Simulation summary

Formula; Space group; Functional; G_Hill [GPa]; Young's modulus (Voigt–Reuss–Hill average) [GPa]
orthorhombic BiSb3SeTe5; No. 44; PET-OMAD-S (machine-learned potential); 10.50; 29.31